## IrAl in Pm-3m, Ir vacancy
r2SCAN meta-GGA results
relaxation volume (216-site supercell): -6.2 Å³
distance from the vacant site to the nearest Al atom: 2.45 Å

## isolated system of one neutral nitrogen atom and one neutral hafnium atom, lowest electronic state found, spin-unrestricted
scalar-relativistic r2SCAN results
expectation value of S² (0.5 Å apart): 3.76
expectation value of S² (0.6 Å apart): 3.75
expectation value of S² (0.7 Å apart): 3.75
expectation value of S² (0.8 Å apart): 3.75
expectation value of S² (0.9 Å apart): 1.13
expectation value of S² (1 Å apart): 0.75

## gas-phase dissociative electron attachment e⁻ + Ir(hfac)(cod) → Ir(hfac)⁻ + cod, cod: 1,5-cyclooctadiene, hfac: hexafluoroacetylacetonato
ωB97M-V//ωB97X-D3(BJ) results
remark: not checked against measurements; spin-contaminated
thermochemical threshold energy at 0 K: 3.34 eV

## fluorinated (-111) facet of m-HfO2 carrying 18.3 F per square nanometre, reaction HfCl2* + F* + HCl(g) → HfCl3* + HF(g) at a top Hf atom (originally bonded to already come out onto the surface, 6.3 Å from its site, and has 6 F), in a rebuilt form of the surface, 1.31 nm² cell
RPBE//r2SCAN+rVV10 results
remark: not checked against measurements; the surface has many rebuilt forms, and lower ones may exist; the surface is metastable, as it has a lower form
reaction energy of the ligand's uptake: 0.36 eV

## gaseous Mg(CF3)2, name: bis(trifluoromethyl)magnesium
ωB97X-D3(BJ) results
Mg-C distance (center to ligand): 2.132 Å
C-Mg-C angle: 179 degrees

## one Fe atom on free-standing graphene with a 555-777 divacancy
r2SCAN+rVV10 results
remark: this method missed its lab check
binding energy (at its deepest site, against the free atom, positive if bound): 2.10 eV
energy relative to the free atom (at the transition state for passing through): 0.19 eV
energy relative to bulk Fe (at its deepest site): 2.78 eV
energy relative to bulk Fe (at the transition state for passing through): 5.07 eV
energy relative to an adatom on the pristine sheet (at its deepest site): -1.44 eV
energy relative to an adatom on the pristine sheet (at the transition state for passing through): 0.85 eV

## Ni in place of one Cu atom 1.0 Å below the Al-terminated θ-CuAl2(001) surface
rev-vdW-DF2 results
height of Ni above the clean surface's top atoms: -1.09 Å
displacement of Ni from the lattice site: 0.12 Å
distance from Ni to the nearest Al: 2.42 Å
distance from Ni to the nearest Cu: 2.43 Å
Bader charge of Ni: -2.78 e
largest displacement of a host atom: 0.13 Å

## aqueous cleavage of the Si-H bond of Si(SiH3)(NH2)(OH)-H (a cluster model of silicon with nitrogen) by HF2⁻, 3 further explicit waters, etchant at 1 mol/L, associative path
B3LYP-D4/C-PCM results
remark: this method missed its lab check; probably overstates the barrier, as another protonated group would leave first
Gibbs energy rise at 25 °C (between the two points that set ωB97M-V's barrier): 78.5 kJ/mol

## non-crystalline InGaZnO4, O atom (bonded to 1 In, 1 Ga and 1 Zn; to 1 In, 1 Ga and 2 Zn without the defect; 2.72 Å from the defect) at an O vacancy (charge 0; the missing O was bonded to 1 In, 1 Ga and 1 Zn; nearest metals In at 1.4 Å, Ga at 1.6 Å, Zn at 2.3 Å, Zn at 2.8 Å and Zn at 3.0 Å)
r2SCAN meta-GGA results
remark: not checked against measurements; a learned potential made the glass; with the core hole its sign may differ
initial-state O 1s binding-energy shift (relative to its element's mean in the defect-free film): -0.09 eV
initial-state O 1s binding-energy shift (relative to the same atom without the defect): 0.08 eV

## CH3CH2CH2CH on the mixed nitrogen/titanium-terminated TiN (100) surface
optB88-vdW//rev-vdW-DF2 results
remark: the same calculation in rev-vdW-DF2 missed its lab check
formation energy (against CH4(g) and H2(g)): 3.42 eV

## β-Si3N4(10-10) with 4.5 NH2 and 4.5 NH per nm², Cl atom (no bond to the surface; accepting 3 H bonds from N) of reacted HCl (split into Cl (with no bond to the surface) and H (on N)), coverage 0.76 per nm²
r2SCAN on r2SCAN+rVV10 geometries results
remark: other products may be lower
Bader charge of Cl (ground state): -0.81 e
Bader charge of Cl (with the core hole, counting its charge): 0.02 e
adsorbate's gain of Bader electrons with the core hole (which overstates the charge transfer): 0.17

## low quartz (SiO2), substitutional iron impurity at the silicon site, charge 0, spin 2, about C2 symmetry, nucleus: O with 1 Si at 1.62 Å and 1 Fe at 1.76 Å, 1.76 Å from the atom with the most spin, mean of 2 alike
HSE06 hybrid DFT results
net p spin on the atom (in its PAW sphere): 0.096 electrons

## product complex of the gas-phase protolysis IrF6 + (CH3)3CNH2 → Ir((CH3)3CNH)F5 + HF, quartet
PW6B95-D3(BJ)//ωB97X-D3(BJ) results
remark: not checked against measurements; strong spin-orbit coupling is left out
enthalpy at 298 K relative to the separated reactants: -155.7 kJ/mol

## Au substituting for Mo in free-standing monolayer 2H-MoSe2
rev-vdW-DF2 results
most stable charge with Fermi level in mid gap: 0.00 e

## the reaction Ta(HBr)N* → TaN* + HBr* on N-terminated ε-TaN(10-11)
optB88-vdW//rev-vdW-DF2 results
remark: the same calculation in rev-vdW-DF2 missed its lab check; further bonds break past the saddle
activation barrier from the adsorbed reactant: 0.89 eV

## the aqueous equilibrium [Zn(C2O4)(H2O)4] + C2O4²⁻ ⇌ [Zn(C2O4)2(H2O)]²⁻ + 3 H2O, ligand, in any protonation state: oxalate
r2SCAN-D4/SMD//B3LYP-D4 with 12 explicit outer waters results
remark: the same calculation in ωB97M-V/SMD missed its lab check; the method's mean absolute error on like measurements is 1.9 log units
log10 of the binding constant at 25 °C: 3.5

## ruthenium film growth reaction Ru(CH2CHCHCH2)(CO)3(g) + 2 N2H4(g) → Ru(s) + 4 HCN(g) + 3 CO(g) + 5 H2(g)
CCSD(T) with measured sublimation enthalpies results
reaction enthalpy at 298 K: 4.05 eV

## pristine C54 TiSi2(001), O atom (bonded to C, and to Ti of the surface) of intact adsorbed CoCp(CO)2, coverage 0.64 per nm²
r2SCAN ΔSCF on r2SCAN+rVV10 geometries results
remark: not checked against measurements; the thin slab distorts; the surface is metastable, as it has a lower form; at best metastable, as a reacted form is lower; a bond of the surface opens
core-level O 1s binding-energy shift (relative to O bonded to C in gaseous CoCp(CO)2, after adding the adsorbate-free surface's work function): -3.68 eV
initial-state part of the O 1s shift (relative to O bonded to C in gaseous CoCp(CO)2, after adding the adsorbate-free surface's work function): -0.64 eV
final-state (screening) part of the O 1s shift (relative to O bonded to C in gaseous CoCp(CO)2, after adding the adsorbate-free surface's work function): -3.04 eV

## gas-phase reaction Al(C2H5)Br2 → Al(C2H5)Br + Br
a collision-limit estimate on r2SCAN-D4//PBE0-D3(BJ) with Lindemann falloff results
remark: not checked against measurements
log10 of an upper bound on the rate constant in s⁻¹ (300 °C, in 100 Pa of N2): -20.5

## isolated system of one neutral indium atom and one neutral tungsten atom, lowest electronic state found, classical scattering by the repulsive part of the potential, by centre-of-mass energy
scalar-relativistic r2SCAN results
remark: not checked against measurements
momentum-transfer cross section (at 100 eV): 5.51 Å²
momentum-transfer cross section (at 300 eV): 3.54 Å²
momentum-transfer cross section (at 1000 eV): 2.04 Å²
momentum-transfer cross section (at 3000 eV): 1.15 Å²

## C2H2(a) → CHC(a) + H(a) on the Rh(211) facet
harmonic transition-state theory on optB88-vdW//rev-vdW-DF2 results
remark: the same calculation in rev-vdW-DF2 missed its lab check on barriers
log10 of the forward rate constant in s⁻¹ (200 °C): 11.5
log10 of the forward rate constant in s⁻¹ (300 °C): 11.9
log10 of the forward rate constant in s⁻¹ (400 °C): 12.1
log10 of the backward rate constant in s⁻¹ (300 °C, per site at unit coverages): 7.3
log10 of the reaction probability per collision from the gas (300 °C): 0.0

## t-HfO2 (110) slab in vacuum (P42/nmc, 8 cation layers), indexed on a 3.6 × 3.6 × 5.2 Å cell, in-plane lattice relaxed, with areas as cut, bare
r2SCAN+rVV10 results
remark: the same calculation in HSE06 missed its lab check; the k-mesh can miss a band edge
ionisation energy (from the bulk band edge, mean of both faces): 8.36 eV

## NiAl in Pm-3m, #221, substitutional silver impurity at the nickel site, rich limits set by the pure elements or spontaneous vacancies, ignoring other compounds
PBEsol on r2SCAN geometries results
remark: not checked against measurements
solution energy (Ni-rich, Ag from bulk Ag): 1.63 eV
solution energy (Al-rich, Ag from bulk Ag): 0.51 eV

## CH2CHCH2(ads) → CH2CHCH(ads) + H(ads) on CoAl(110) with mixed Al/Co termination
rev-vdW-DF2 results
remark: not checked against measurements
reaction energy (each species adsorbed separately): -0.11 eV

## the gas-phase dissociative ionization e⁻ + GeH2(OMe) → GeH2⁺ (as loosely held pieces) + OCH3 + 2 e⁻
PBE0-D3(BJ)//ωB97X-D3(BJ) results
remark: not checked against measurements
thermochemical threshold energy at 0 K: 11.37 eV

## gaseous Ge2, name: digermanium
PBE0-D3(BJ)//ωB97X-D3(BJ) results
remark: not checked against measurements
vertical ionization energy: 7.54 eV
adiabatic ionization energy: 7.52 eV
vertical electron affinity: 1.86 eV
adiabatic electron affinity: 1.86 eV
anion vertical detachment energy: 1.96 eV

## cell of 16 MgO formula units in the NaCl structure with 4 Be substituting for Mg, one quasi-random cell, (001) film clamped to the lattice of TiN, space group P1, pseudocubic axes a ≤ b, single domain at 0 K and fixed strain
DFT-LDA results
remark: the same calculation in r2SCAN+rVV10 missed its lab check; r2SCAN+rVV10 misses the rise in permittivity seen in real (Be,Mg)O films
lowest principal static permittivity: 8.70
middle principal static permittivity: 9.58
highest principal static permittivity: 11.6

## bixbyite In2O3, substitutional iron impurity at the indium site, S6-symmetric In site, charge +2, 3 unpaired electrons, no free-carrier scattering, 1e20 defects/cm³
HSE06 (partly with r2SCAN force constants) + T-matrix and Boltzmann transport results
remark: the same calculation in r2SCAN missed its lab check on dopants that give free carriers; the defect's scattering is probably a little low; leaves out scattering by the defect's spin or reorientation; the change in the bonds probably reaches beyond the atoms calculated
reduction of the lattice thermal conductivity at 300 K: 10 %
added thermal resistivity at 300 K: 8.9 m K/kW

## gaseous MoO(OMe), name: methoxooxomolybdenum
r2SCAN-D4//ωB97X-D3(BJ) results
remark: the doublet is spin-contaminated, so the true gap may differ much
electronic energy of the doublet relative to the quartet: 0.52 eV

## SiO2/Si(001) interface, O atom (bonded to 2 Si at 1.62 to 1.63 Å with an angle of 128°; 2.9 Å from the defect's centre; 2.1 Å into the amorphous SiO2 from the interface) at an O dangling bond (backed by one Si) with F in place of the O (charge 0; 3.9 Å into the amorphous SiO2 from the interface) in a stack
PBEsol ΔSCF on HSE06 geometries results
remark: atoms' shifts narrowly missed their lab check; one small model of the interface
core-level O 1s binding-energy shift (relative to the mean line inside the amorphous SiO2 without the defect): -0.53 eV
initial-state part of the O 1s shift (relative to the mean line inside the amorphous SiO2 without the defect): 0.02 eV
final-state (screening) part of the O 1s shift (relative to the mean line inside the amorphous SiO2 without the defect): -0.55 eV

## amorphous Al2O3 with 7.2 OH per nm², reaction O-H* + MoCp2H2 → O-MoH2(C5H5)* + CpH (MoCp2H2 = bis(cyclopentadienyl)dihydridomolybdenum) at a full inhibitor layer of acetic acid (bound by AcOH + OH* → C2H3O2* + H2O; 5.4 per nm²), less one molecule per cell,, 1.11 nm² cell
ωB97M-V//r2SCAN+rVV10 results
remark: not checked against measurements; a higher saddle may lie on the way; an unconfirmed saddle; one patch of a glass that a learned potential made; the reference layer relaxed to a lower form; the slab has a lower form
transition-state energy (relative to the separated reactants): 3.31 eV
activation barrier (from the adsorbed state): 4.24 eV
shift of the transition-state energy by the inhibitor (inhibited less uninhibited surface, each at its best site): 2.37 eV

## Al occupying one Hf site in a monoclinic HfO2(010) stack with W(110) top and bottom electrodes and extra O at an areal density of 5.6 nm⁻², 10.6 Å from the electrode's outer plane at interface 2, in the monoclinic HfO2, at a site bonded to 7 O, 9.4×10¹³ per cm²
r2SCAN meta-GGA results
remark: one site in one model
charge state at the electrode's Fermi level: -1 e
number of Bader electrons that the electrode gains from the defect: -0.37
Bader charge of the Al atom: 2.60 e
length of the Al atom's shortest bond, to O: 1.85 Å